{"formula": "wurtzite AlN with Mg on 16.7% of the cation sites and Hf on 16.7% of the cation sites", "case": "(0001) film at -3% biaxial strain, one quasi-random Al32Mg8Hf8N48 cell", "xc": "r2SCAN+rVV10", "mean Bader charge of Al [e]": 2.50, "mean Bader charge of Mg [e]": 1.69, "mean Bader charge of Hf [e]": 2.30, "mean Bader charge of N [e]": -2.33}
{"formula": "wurtzite-type AlN with boron substituted on 16.7% of the cation sites", "case": "0 GPa, Al40B8N48 quasirandom supercell, single configuration", "xc": "r2SCAN+rVV10", "mean Bader charge of Al [e]": 2.50, "mean Bader charge of B [e]": 2.19, "mean Bader charge of N [e]": -2.45}
{"formula": "wurtzite AlN with Mg on 6.25% of the cation sites and compensating vacancies on 2.08% of the N sites", "case": "stress-free, one quasi-random Al45Mg3N47 cell", "xc": "r2SCAN+rVV10", "mean Bader charge of Al [e]": 2.50, "mean Bader charge of Mg [e]": 1.68, "mean Bader charge of N [e]": -2.50}
{"formula": "rock salt AlN with Zn on 25% of the cation sites and Ti on 25% of the cation sites", "case": "stress-free, one quasi-random Al24Zn12Ti12N48 cell", "xc": "r2SCAN+rVV10", "mean Bader charge of Al [e]": 2.53, "mean Bader charge of Ti [e]": 2.09, "mean Bader charge of Zn [e]": 1.20, "mean Bader charge of N [e]": -2.09}
{"formula": "rock salt Al0.67Sc0.33N with Y on 2.08% of the cation sites", "case": "stress-free, one quasi-random Al31Sc16YN48 cell", "xc": "r2SCAN+rVV10", "mean Bader charge of Al [e]": 2.52, "mean Bader charge of Sc [e]": 1.89, "mean Bader charge of Y [e]": 1.95, "mean Bader charge of N [e]": -2.30}
{"formula": "Hf0.5Zr0.5O2 (polar orthorhombic Pca2₁) doped with Al on 6.25% of the cation sublattice and charge-balanced by vacancies on 1.56% of O sites", "case": "-3% biaxial strain relative to the polar phase's (001) plane, lowest-energy orientation for this phase, one Hf15Zr15Al2O63 SQS cell", "xc": "r2SCAN+rVV10", "mean Bader charge of Al [e]": 2.59, "mean Bader charge of Hf [e]": 2.72, "mean Bader charge of Zr [e]": 2.68, "mean Bader charge of O [e]": -1.37}
{"formula": "wurtzite AlN alloyed with Zn and Hf at 16.7% and 16.7% of the cation sites, respectively", "case": "film orientation (0001), -1% biaxial strain, Al32Zn8Hf8N48 simulation cell, one quasi-random structure", "xc": "r2SCAN+rVV10", "mean Bader charge of Al [e]": 2.50, "mean Bader charge of Zn [e]": 1.09, "mean Bader charge of Hf [e]": 2.32, "mean Bader charge of N [e]": -2.23}
{"formula": "AlN with dual cation substitution by Mg (12.5%) and Ti (12.5%) in the layered-hexagonal (h-BN-type) phase, layers held planar", "case": "0 GPa, Al36Mg6Ti6N48 quasirandom supercell, single configuration", "xc": "r2SCAN+rVV10", "mean Bader charge of Al [e]": 2.52, "mean Bader charge of Ti [e]": 2.06, "mean Bader charge of Mg [e]": 1.71, "mean Bader charge of N [e]": -2.36}
{"formula": "layered hexagonal (held flat) AlN with In on 16.7% of the cation sites", "case": "clamped to the wurtzite phase's (0001) plane at +3% biaxial strain, one quasi-random Al40In8N48 cell", "xc": "r2SCAN+rVV10", "mean Bader charge of Al [e]": 2.52, "mean Bader charge of In [e]": 1.65, "mean Bader charge of N [e]": -2.37}
{"formula": "AlN:Cr (50 cat%), layered hexagonal structure with the layers fixed flat", "case": "0 GPa, Al24Cr24N48 quasirandom supercell, single configuration", "xc": "r2SCAN+rVV10", "mean Bader charge of Al [e]": 2.52, "mean Bader charge of Cr [e]": 1.57, "mean Bader charge of N [e]": -2.05}
{"formula": "rs-Al0.67Sc0.33N doped with 6.25 cat.% Zn and compensated by V_N on 2.08% of the N sites", "case": "0 GPa, Al29Sc16Zn3N47 quasirandom supercell, single configuration", "xc": "r2SCAN+rVV10", "mean Bader charge of Al [e]": 2.52, "mean Bader charge of Sc [e]": 1.89, "mean Bader charge of Zn [e]": 1.09, "mean Bader charge of N [e]": -2.27}
{"formula": "wurtzite Al0.75Sc0.25N with Hf on 6.25% of the cation sites and compensating vacancies on 2.08% of the cation sites", "case": "(0001) film at 0% biaxial strain, one quasi-random Al32Sc12Hf3N48 cell", "xc": "r2SCAN+rVV10", "mean Bader charge of Al [e]": 2.50, "mean Bader charge of Sc [e]": 1.89, "mean Bader charge of Hf [e]": 2.36, "mean Bader charge of N [e]": -2.28}